Calculated properties

[r²SCAN+rVV10] bare Cu(111), imidazole adsorbed, 0.88 nm² cell: molecular adsorption energy (negative if bound) = -1.03 eV
[optB88-vdW//r²SCAN+rVV10] amorphous TiO₂ with 4.1 OH per nm², carrying the product of O-H* + MoOF₄ → O-MoOF₃* + HF, H2 adsorbed, in-plane cell area 1.46 nm² (remark: not checked against measurements; one patch of a glass that a learned potential made; the reference surface relaxed to a lower form): molecular adsorption energy (negative if bound) = -0.13 eV